We ran r2SCAN meta-GGA on monoclinic InZn4Ag8 (space group C2/m, monoclinic) and found that its density is 9.51 g/cc, its energy relative to competing phases is 30 meV atom⁻¹, its atomisation energy per atom is 2.42 eV per atom and its density of states at the Fermi level is 0.24 per eV per atom.